With optB88-vdW//rev-vdW-DF2, we obtain for the reaction N2O* → NO* + N* on Ir(111) precovered with 1.9 (EtCp) per nm² (1.61 nm² cell) (remark: the same calculation in rev-vdW-DF2 missed its lab check on clean surfaces' barriers) an energy barrier for the surface reaction from the adsorbed initial state of 0.65 eV and an E_TS relative to the gas-phase reactant of -0.25 eV.
With r2SCAN+rVV10//rev-vdW-DF2, we obtain for the reaction Rh(acac)(cod)* → Rh(acac)* + cod* on Rh(111) precovered with 1.3 acac per nm² (1.57 nm² cell, acac: acetylacetonate, cod: 1,5-cyclooctadiene) (remark: the same calculation in rev-vdW-DF2 missed its lab check on clean surfaces' barriers; the slab's lower magnetic state isn't used) an energy barrier for the surface reaction from the adsorbed initial state of 2.47 eV and an E_TS relative to the gas-phase reactant of -0.58 eV.
With optB88-vdW//rev-vdW-DF2, we obtain for the surface reaction C2H6_ads → C2H5_ads + H_ads on tetragonal MoSi2(110) terminated by both Mo and Si atoms (remark: the same calculation in rev-vdW-DF2 missed its lab check) an energy barrier for the surface reaction from the adsorbed initial state of 0.99 eV and an E_TS relative to the gas-phase reactant of 0.60 eV.
With r2SCAN+rVV10//rev-vdW-DF2, we obtain for the reaction CH3CH(CH3)CH3* → CH3C(CH3)CH3* + H* on Al/Ru-terminated RuAl(110) (remark: the same calculation in rev-vdW-DF2 missed its lab check; the slab's lower magnetic state isn't used) an energy barrier for the surface reaction from the adsorbed initial state of 0.86 eV and an E_TS relative to the gas-phase reactant of 0.21 eV.
Calculations on CH3CH2I* dissociation to C2H5* + I* on PF3/Ru(0001) with 2.9 PF3 species/nm² (surface cell area 1.02 nm²) with optB88-vdW//rev-vdW-DF2 (remark: the same calculation in rev-vdW-DF2 missed its lab check on clean surfaces' barriers) yield an energy barrier for the surface reaction from the adsorbed initial state of 0.51 eV, a reverse activation energy relative to the separately adsorbed products of 1.92 eV and a transition-state destabilisation relative to the clean surface, both energies referenced to the gas (positive = less stable) of 0.20 eV.
Calculations on the reaction HCl* → Cl* + H* on Ni-terminated δ-Ni2Si(100) (axes b < a < c) precovered with 3.8 SiCl per nm² (surface cell area 1.05 nm²) with RPBE//rev-vdW-DF2 yield an energy barrier for the surface reaction from the adsorbed initial state of 0.22 eV and a reverse activation energy relative to the separately adsorbed products of 0.80 eV.
Calculations on the NiSi(010) surface step SiClI(ad) → SiI(ad) + Cl(ad) (Ni/Si-terminated, cell edges b < a < c) with optB88-vdW//rev-vdW-DF2 (remark: the same calculation in rev-vdW-DF2 missed its lab check) yield an energy barrier for the surface reaction from the adsorbed initial state of 0.62 eV.
Calculations on the surface reaction SiCl2OCH3* → SiClOCH3* + Cl* over ZrSi2(021), Si-terminated, axes c < a < b with RPBE//rev-vdW-DF2 yield an energy barrier for the surface reaction from the adsorbed initial state of 1.02 eV.
With optB88-vdW//rev-vdW-DF2, we obtain for the reaction Cu(P(CH3)3)(Cp)* → Cu(Cp)* + P(CH3)3* on Al/Cu-terminated θ-CuAl2(101) (remark: the same calculation in rev-vdW-DF2 missed its lab check; a bond is so stretched that an adsorbate may be little more than its pieces) an energy barrier for the surface reaction from the adsorbed initial state of 0.57 eV.
Calculations on the reaction Ti(CH3)2Cp2* → Ti(CH3)Cp2* + CH3* on Si-terminated C54-TiSi2(111) precovered with 3.9 N(CH3)2 per nm² (1.82 nm² cell) with r2SCAN+rVV10//rev-vdW-DF2 (remark: the same calculation in rev-vdW-DF2 missed its lab check on clean surfaces' barriers; the search may have missed a lower arrangement of the layer) yield an energy barrier for the surface reaction from the adsorbed initial state of 0.90 eV, an E_TS relative to the gas-phase reactant of 0.29 eV and a transition-state destabilisation relative to the clean surface, both energies referenced to the gas (positive = less stable) of 0.91 eV.
With r2SCAN+rVV10//rev-vdW-DF2, we obtain for the cleavage of CH3CH* into CH3C* and H* on Al/Cu-terminated η2-CuAl(001) (setting with b shortest and a longest) (remark: the same calculation in rev-vdW-DF2 missed its lab check) an energy barrier for the surface reaction from the adsorbed initial state of 1.52 eV.
With RPBE//rev-vdW-DF2, we obtain for BH2OC(CH3)(CHC(CH3)(O))(ads) → BHOC(CH3)(CHC(CH3)(O))(ads) + H(ads) on Mo(110) (remark: a lower, chelated state may have been missed) an energy barrier for the surface reaction from the adsorbed initial state of 0.17 eV.
With RPBE//rev-vdW-DF2, we obtain for the reaction Al(CH2CHCH2)(N(CH3)2)2* → Al(CH2CHCH2)(N(CH3)2)* + N(CH3)2* on Al-terminated Ni2Al3(10-11) an energy barrier for the surface reaction from the adsorbed initial state of 0.60 eV and an E_TS relative to the gas-phase reactant of -0.85 eV.
With rev-vdW-DF2, we obtain for the decomposition of chemisorbed or physisorbed SiCl4 to surface-bound SiCl3 and Cl on Si/Ti-terminated Ti5Si3(0001) (remark: this method missed its lab check; the program warned about an electronic state; the barrier may be too low, as DFT didn't follow the whole path) an energy barrier for the surface reaction from the adsorbed initial state of 0.02 eV and an E_TS relative to the gas-phase reactant of -2.33 eV.
Calculations on TiI4* → TiI3* + I* on Al-terminated Al3Ti(110) with 17.1 Al/nm² preadsorbed (surface cell area 1.4 nm²) with RPBE//rev-vdW-DF2 (remark: an adsorbed state may be short-lived; it may split as it lands; the saddle has no imaginary mode on a rigid slab) yield an energy barrier for the surface reaction from the adsorbed initial state of 0.02 eV.
With r2SCAN+rVV10//rev-vdW-DF2, we obtain for the decomposition of chemisorbed or physisorbed CH3O to surface-bound CH3 and O on Hf/N-terminated HfN(100) (remark: the same calculation in rev-vdW-DF2 missed its lab check) an energy barrier for the surface reaction from the adsorbed initial state of 2.04 eV.